First-principles data

compound, space group, case, theory, remark, result
LaY4Al2, R-3m, -, PBEsol, -, cell volume per atom 27.1 Å³ per atom
trigonal Ru₅Co₃, #156, -, PBEsol, -, DOS near EF (about ±0.4 eV) 1.062 states/eV per atom; DOS spin polarization near EF -4.52 %; maximum site-projected spin moment 1.405 μB
monoclinic Tl₃In₂I₅, #12, "(1 0 0) slab, t_film = 14.0 Å", PBEsol, "doubtful: the cells may differ in a second way, such as a distortion that only some of them made, so their differences needn't come from the stated change", ionization potential (IP) 5.28 eV
monoclinic Ge₂BiSb₃Te₈, #8, -, r²SCAN+rVV10, -, hole effective mass mh* harmonically averaged over directions 0.275 m₀